We ran rev-vdW-DF2 on SiHCH₂CHCH₂ adsorbate on PtSi(011) with Si termination, indexed with axes b < a < c (remark: this method missed its lab check) and found that its formation energy relative to CH₄(g), SiH₄(g) and H₂(g) is 1.15 eV.
When CH₃CNC_ads on rhodium (111) is calculated with optB88-vdW//rev-vdW-DF2 (remark: the same calculation in rev-vdW-DF2 missed its lab check), the formation energy relative to CH₄(g), NH₃(g) and H₂(g) is 3.75 eV.
We ran r2SCAN+rVV10//rev-vdW-DF2 on CN_ads on molybdenum (111) (remark: the same calculation in rev-vdW-DF2 missed its lab check) and found that its formation energy relative to CH₄(g), NH₃(g) and H₂(g) is 0.77 eV.
When interstitial N₂ in a-InGaZnO with In:Ga:Zn = 2:1:1 (site next to a void, relaxing at q = 0 to an N₂ molecule with no N–metal bonds, Fermi level at the CBM, referenced to gas-phase N₂) is calculated with r2SCAN meta-GGA (remark: a learned potential made the glass; not checked against measurements; without dispersion; one site in one model), the formation energy in charge state 0 is 1.20 eV.
When the F_O defect in a-In-Ga-O (In/Ga = 3/1) (O site, pre-defect bonds to In of 2.14/2.19/2.28 Å, EF = EC, vs. ½F₂ and ½O₂) is calculated with HSE06 hybrid DFT (remark: a learned potential made the glass; not checked against measurements; one site in one model), the formation energy in charge state +1 is -1.61 eV.
We ran HISS on an O vacancy near the interface of amorphous Al2O3 on β-Ga2O3(-201) (5.4 Å into the amorphous Al2O3 from interface 2, at a site bonded to 3 Al, Fermi level at the VBM of β-Ga2O3, against O2 molecules) (remark: one site in one model; not checked against measurements) and found that its defect formation energy in charge state 0 is 6.33 eV.
We ran r2SCAN+rVV10//rev-vdW-DF2 on AlCp adsorbed on Al/Sc-terminated Al3Sc(111) (remark: the same calculation in rev-vdW-DF2 missed its lab check) and found that its formation energy (against AlCp(g)) is -2.11 eV and its formation energy (reference species: Al(s), CH₄(g), H₂(g)) is 5.63 eV.
When CCHCHCCCO_ads on iridium (211) is calculated with RPBE//rev-vdW-DF2 (remark: the same calculation in rev-vdW-DF2 missed its lab check), the formation energy relative to CH₄(g), H₂O(g) and H₂(g) is 9.03 eV.
We ran HSE06 (relaxed in HSE06) on N occupying the oxygen site in a-InGaZnO₄ (at an O site originally bonded to Ga at 1.92 Å, Zn at 2.00 Å, Ga at 2.11 Å, In at 2.25 Å, Fermi level at the conduction band minimum, against ½N2 and ½O2) (remark: a learned potential made the glass; not checked against measurements, and a related check on crystals missed; one site in one model) and found that its formation energy in charge state +1 is 5.77 eV, its formation energy in charge state 0 is 4.88 eV and its formation energy in charge state -1 is 3.69 eV.
When CHOH* on CO-precovered Ru(0001), 9.8 CO nm⁻² (slab area 1.02 × 10⁻¹⁴ cm² per cell) is calculated with RPBE//rev-vdW-DF2 (remark: the same calculation in rev-vdW-DF2 missed its lab check on clean surfaces), the formation energy relative to CH₄(g), H₂O(g) and H₂(g) is 2.15 eV.
When surface-bound Al(N(CH₃)₂)3Br on Al₃Ta(110) with aluminum termination is calculated with r2SCAN+rVV10//rev-vdW-DF2 (remark: the same calculation in rev-vdW-DF2 missed its lab check), the formation energy relative to Al(s), HBr(g), CH₄(g), NH₃(g) and H₂(g) is 1.22 eV.
When the F_O defect in a-In-Zn-O (In/Zn = 1/5) (site average, EF at the conduction-band edge, referenced to ½F₂ and ½O₂) is calculated with HSE06 hybrid DFT (remark: a learned potential made the glass; not checked against measurements), the formation energy in charge state +1 is -1.16 eV.
We ran r2SCAN+rVV10//rev-vdW-DF2 on CH₃CHCHC(ads) on TiSi₂(021) (C49 structure, Si termination, a < c < b) (remark: the same calculation in rev-vdW-DF2 missed its lab check) and found that its formation energy with CH₄(g) and H₂(g) as reference states is 3.85 eV.
When CH₃C(N)NCH(CH₂)CH₂ adsorbed on the Al/Co-terminated CoAl(110) surface is calculated with rev-vdW-DF2 (remark: this method missed its lab check), the formation energy relative to CH₄(g), NH₃(g) and H₂(g) is 4.14 eV.
We ran HSE06 hybrid DFT on vacant O site near the boundary between non-crystalline Al₂O₃ and non-crystalline In₃GaZn₂O₈ (2.6 Å deep in a-In₃GaZn₂O₈ from interface 1, bonded to 3 In and 1 Zn, for EF at the valence band edge of a-In₃GaZn₂O₈ and O₂ molecules as the reservoir) (remark: one site in one model; not converged with the cell's size; not checked against measurements) and found that its defect formation energy in charge state +1 is 1.25 eV.
When H_i at the a-SiO₂/a-InGaZnO₄ interface (model no. 2) (within amorphous SiO₂, 0.4 Å off interface 2, attached to 1 O in charge state q = +1, to 1 Zn in charge state q = -1, electron chemical potential at the VBM of a-InGaZnO₄, H₂ molecules as reference) is calculated with HISS (remark: one site in one model; its depth differs with its charge; not checked against measurements), the defect formation energy in charge state +1 is -3.96 eV and the defect formation energy in charge state -1 is 3.96 eV.
When Co(NO) adsorbed on Co/Si-terminated CoSi(100) is calculated with rev-vdW-DF2 (remark: this method missed its lab check), the formation energy (reference phases: Co(s), NH₃(g), H₂O(g), H₂(g)) is 2.23 eV.
We ran rev-vdW-DF2 on adsorbed Ti(C₂H₄)F₃ on Al-terminated Al₃Ti(110) (remark: this method missed its lab check) and found that its formation energy (reference phases: Ti(s), CH₄(g), HF(g), H₂(g)) is -4.52 eV.
We ran RPBE//rev-vdW-DF2 on CH₃N/NiSi(010) (Ni/Si-terminated, axis convention b < a < c) (remark: the same calculation in rev-vdW-DF2 missed its lab check) and found that its formation energy relative to CH₄(g), NH₃(g) and H₂(g) is 0.72 eV.
When adsorbed C₂H₅ on Si-terminated NiSi₂(111) is calculated with r2SCAN+rVV10//rev-vdW-DF2 (remark: the same calculation in rev-vdW-DF2 missed its lab check), the formation energy with CH₄(g) and H₂(g) as reference states is 0.35 eV.
When a self-trapped hole center in a-Ga₂O₃ (peroxide configuration, q = +2) (in a few-Å radius around a VBM O site, initial first shell: 3 Ga at 1.87, 1.98, 2.07 Å, εF at the CBM, w.r.t. the pristine host film) is calculated with DD-PBE0 (remark: a learned potential made the glass; not checked against measurements, and a related check on crystals missed; one site in one model), the formation energy in charge state +2 is 5.48 eV.
We ran RPBE//rev-vdW-DF2 on AlCl₂ adsorbed on the Al-terminated (110) surface of γ-TiAl (remark: the same calculation in rev-vdW-DF2 missed its lab check) and found that its formation energy (reference species: Al(s), HCl(g), H₂(g)) is -2.94 eV.
When F on O's site in amorphous In-Ga-Zn oxide (In:Ga:Zn = 1:2:1) (at an O site originally bonded to Zn at 1.99 Å, In at 2.16 Å, Ga at 2.18 Å, In at 2.23 Å, Fermi level at the conduction band minimum, against ½F2 and ½O2) is calculated with HISS (remark: a learned potential made the glass; not checked against measurements; one site in one model), the formation energy in charge state +1 is -0.85 eV.
We ran optB88-vdW//rev-vdW-DF2 on CH adsorbed on Al/Ir-terminated IrAl(110) (remark: the same calculation in rev-vdW-DF2 missed its lab check) and found that its formation energy with CH₄(g) and H₂(g) as reference states is 1.54 eV.